Computed values

r2SCAN meta-GGA run on Ca₂Pd₄GaSn₃ (#115) finished: partial DOS of Ca 3d states at EF per eV and Ca atom = 0.45, partial DOS of Pd 4d states at EF per eV and Pd atom = 0.27, partial DOS of Ga 4s states at EF per eV and Ga atom = 0.058, partial DOS of Ga 4p states at EF per eV and Ga atom = 0.58, partial DOS of Sn 5s states at EF per eV and Sn atom = 0.046, partial DOS of Sn 5p states at EF per eV and Sn atom = 0.62
r2SCAN meta-GGA run on Ru₂Rh₃Pt₃ (#71) finished: partial DOS of Ru 4d states at EF per eV and Ru atom = 1.00, partial DOS of Rh 4d states at EF per eV and Rh atom = 1.12, partial DOS of Pt 5d states at EF per eV and Pt atom = 0.70